[r2SCAN] Al₃GaAs₄ (space group Pm3̄m, cubic): mean atomic volume = 18.4 Å³ per atom
[PBEsol] CaHgGeSb₂ (space group P6̄m2, hexagonal): electronic density of states near the Fermi level (within about 0.4 eV) = 0.501 states/eV per atom
[SevenNet-0 (machine-learned potential)] YSc₃HfZrO₁₀ (space group Cm, monoclinic): ΔE_f = -3.54 eV/atom
[PBE+D3] TlGaSeTe (space group P-3m1) (remark: doubtful: it includes the strain energy of another functional's geometry): ΔE_f = -0.24 eV/atom
[CHGNet 0.3.0 (machine-learned potential)] CdZnO2 (space group R3m), (11-20) surface, 3.4 Å film: surface energy σ = 0.46 J/m²
[PET-OMat-S (machine-learned potential)] orthorhombic MgSiN₂ (space group Pna2₁, orthorhombic), neutral silicon antisite on the magnesium site, 32-atom supercell, referenced to the pure elements: formation enthalpy = 3.91 eV
[r²SCAN+rVV10] Mo₃ReTe₈ (space group Pmm2, orthorhombic), neutral molybdenum antisite on the tellurium site (site 4 of 4), 24-atom simulation cell: electronic density of states near the Fermi level (within about 0.4 eV) = 0.415 states/eV per atom
[r2SCAN] WMoO₆ (space group Pm, monoclinic), free-standing 2D crystal, 2L: conduction-band effective mass = 0.56 m_e
[SevenNet-0 (machine-learned potential)] HfTiO₄ (space group P2/c, monoclinic), (001) face, slab thickness = 5.1 Å: surface energy σ = 1.02 J/m²
[PBEsol] Hf₃S₅Se, free-standing 2D crystal: calculated width of the largest electronic gap close to E_F = 0.974 eV, calculated occupied-unoccupied gap = 0.974 eV
[PBE+D3(BJ)] 2H-GaS, free-standing 2D crystal, 3L: ionization energy = 5.77 eV [experiment: GaS (P63/mmc): ionisation energy = 6.5 eV]
[rVV10] WHfS₂Te₂ (space group P3m1, trigonal), antimony-on-tellurium substitution (next to 3 W), substituted fraction x = 1/8: substitution energy = 0.82 eV
[PBE] NiTe, slab model of the (101̄0) surface, slab thickness of about 10 Å: vacuum work function = 4.55 eV
[PBE] WMo₆ (space group C2/m, monoclinic), (110) face, slab thickness = 8.7 Å: nearest-neighbor distance averaged over all atoms = 2.609 angstrom, slab thickness d between the centres of the outermost atoms = 7.649 angstrom, smallest interatomic separation = 2.519 angstrom
[PBEsol] W2CrMoO12 (space group Amm2) (remark: doubtful: the cell and its end members may not have kept one structure): mixing enthalpy with respect to Pmm2 WMoO₆ and Pmm2 WCrO₆ = 10.12 meV/atom
[HSE06@PBE] Pt₄SeS₇, neutral platinum vacancy defect (next to 6 S) in a sheet, 36-atom simulation cell (remark: doubtful): ionization energy = 6.52 eV
[PBE] SnGe₂N₄ (space group Pm, monoclinic), neutral germanium vacancy defect (site 4 of 4), 28-atom simulation cell: mean outward displacement of first-shell atoms from the defect site = 0.046 angstrom, maximum atomic displacement in the host lattice = 0.469 angstrom
[PBE0@PBE] KInS2 (space group R-3m), (11-20) surface, 7.9 Å film: calculated band gap = 4.11 eV
[PBEsol+D3(BJ)] AlPS₄ (space group I222, orthorhombic): calculated width of the largest electronic gap close to E_F = 1.932 eV, calculated occupied-unoccupied gap = 1.932 eV
[PBEsol] InGa₄P₅ (space group R3m, rhombohedral), (112̄0) face, slab thickness = 7.8 Å: calculated E_g (direct) = 1.579 eV
[PBEsol] Ti₃AlN₄ (space group P3m1, trigonal), (112̄0) face, slab thickness = 4.8 Å: nearest-neighbor distance averaged over all atoms = 1.881 angstrom, slab thickness d between the centres of the outermost atoms = 3.369 angstrom, smallest interatomic separation = 1.809 angstrom
[PET-OMat-S (machine-learned potential)] Ti (space group P6/mmm, hexagonal), (112̄0) face, slab thickness = 6.8 Å: surface energy σ = 1.87 J/m² [experiment: Ti (phase not stated): mean surface energy = 1.69 J/m² (at melting point)]
[PBE+D3(BJ)] SiSSe (space group P3m1, trigonal), free-standing 2D crystal, 1 ML: conduction-band effective mass = 0.25 m_e
[EAM (force field)] Fe4Ni (space group I4/m), (110) surface, 8.9 Å film: surface energy σ = 1.78 J/m²
[r2SCAN] marcasite-type NiSb₂, (010) face, slab thickness = 6.3 Å: electronic density of states near the Fermi level (within about 0.2 eV) = 0.821 states/eV per atom
[LDA] Cs₂Pb₂BrCl₅ (space group I4/mmm, tetragonal) (remark: doubtful: it includes the strain energy of another functional's geometry): mixing enthalpy with respect to Pm3̄m CsPbBr₃ and Pm3̄m CsPbCl₃ = 1.385 meV/atom
[r²SCAN+rVV10] In₂GaAl₃As₆ (space group C2/m, monoclinic), neutral aluminum vacancy defect (site 2 of 2), 36-atom simulation cell: electronic density of states near the Fermi level (within about 0.4 eV) = 0.216 states/eV per atom
[LDA] NbS₂Cl₂ (space group C2/m, monoclinic), free-standing 2D crystal, 1 ML: ionization energy = 5.83 eV
[HSE06] Ga₃AlN₃P (space group Cm, monoclinic), (010) face, slab thickness = 8.3 Å: CBM depth below vacuum = 3.37 eV
[HSE06@PBE] InI, slab model of the (010) surface, around 12 angstroms thick, outermost indium swapped out for potassium: ionization energy = 3.71 eV
[r2SCAN] Ti₂AlN MAX phase, neutral hydrogen in an interstitial position, 32-atom simulation cell: electronic density of states near the Fermi level (within about 0.4 eV) = 0.415 states/eV per atom
[PET-OMat-S (machine-learned potential)] WRuIr₂O₈ (space group P2/m, monoclinic): K_0 = 255 GPa